Simulation summary

We ran rev-vdW-DF2 on a 3-layer WSe$_2$ slab in the AbA-CaC-AcA stacking configuration (stacking sequence read from the bottom up, capital letters denote anions) (remark: not checked against measurements) and found that its atom-averaged electrostatic potential of layer 2 minus that of layer 1 (counting from the bottom) is 61.3 mV and its atom-averaged electrostatic potential of layer 3 minus that of layer 2 (counting from the bottom) is -9.1 mV.